Compound & Space group & Case & Functional & Remark & Result \\
\hline
tetragonal LaTa2Ru3 & #123 & point defect Ru(Ta)^{0}, 24-atom cell, from the pure elements & PBEsol & - & formation energy E_f 2.1 eV \\
cubic Ba2YSnO6 & #225 & - & HSE06 & - & formation energy per atom -2.5 eV/atom \\
monoclinic Al2InGaTeSe3 & #6 & - & PBE0 & doubtful: it includes the strain energy of another functional's geometry & energy relative to the composition-weighted average of In3GaTeSe3 and Al3GaTeSe3 in their R3m forms -10.01 meV/atom \\
rhombohedral Ni3Si4(10-11) slab & #166 & 9.3 Å film & BLYP & - & electron work function 4.4 eV \\
orthorhombic Bi2Se2Te(010) slab & #71 & 8.7 Å film & PBEsol & - & conduction band minimum below the vacuum level 5.0 eV \\
tetragonal RuNiGe4 & #140 & - & vdW-DF2 & - & DOS near E_F (about ±0.4 eV) 0.540 states/eV per atom \\
tetragonal RhCo2Ni3Al6 & #123 & - & r²SCAN & - & DOS near E_F (about ±0.4 eV) 0.366 states/eV per atom; spin polarisation of the electronic states near the Fermi level 9.86 %; largest local magnetic moment (spin contribution) 0.814 μ_B \\
TlBC4N4 & C2/c & Ge substituting for C, 1 in 16 & LDA & doubtful: it includes the strain energy of another functional's geometry & substitutional energy 2.0 eV \\
orthorhombic AgCu2GaS4 & #31 & point defect V(Cu)^{0}, 32-atom cell, from the pure elements & r²SCAN & - & formation energy E_f 2.1 eV \\
monoclinic ZrMnIn3 & #10 & - & PBEsol+DMFT & not the ground state & largest long-lived d-shell local moment in the paramagnetic state 3.698 μ_B; highest instantaneous on-site magnetic moment of the d electrons 3.809 μ_B \\
tetragonal UCoGa5 & #123 & point defect V(Ga)^{0} (12-fold site), 28-atom cell & LDA & - & DOS near E_F (about ±0.4 eV) 1.049 states/eV per atom; net spin magnetization integrated over the cell 0.000 μ_B; largest local magnetic moment (spin contribution) 0.000 μ_B \\
CaScZnGa & F-43m & (110) surface, 4.9 Å film & LDA & - & electron work function 2.2 eV \\
MgAuF5 & P-1 & neutral Mg interstitial, 28-atom cell & HSE06 & doubtful & calculated largest spacing between adjacent energy levels near the Fermi level 2.014 eV \\
AuSnBi & R3 & - & MACE-MPA-0 (machine-learned potential) & - & elastic stiffness coefficient c44 12.46 GPa; highest Gamma-point phonon wavenumber of the calculated cell 120.9 cm⁻¹; isotropic Poisson ratio (VRH) 0.418; longitudinal acoustic velocity (polycrystalline average) 2.267 km s⁻¹; v_t (polycrystal) 0.853 km s⁻¹; elastic Debye temperature θ_D 95.14 K \\
orthorhombic AgCuAu2Sn2 & #67 & - & LDA & - & DOS near E_F (about ±0.4 eV) 0.321 states/eV per atom \\
tetragonal YSeF & #129 & point defect O(F), 1 in 16 & HSE06 & doubtful: it includes the strain energy of another functional's geometry & substitutional energy 2.0 eV \\